Calculated properties

| formula | space group | functional | volume [Å³ per atom] |
|---|---|---|---|
| BaMgHfSe<sub>4</sub> | Pnma | r2SCAN | 26 |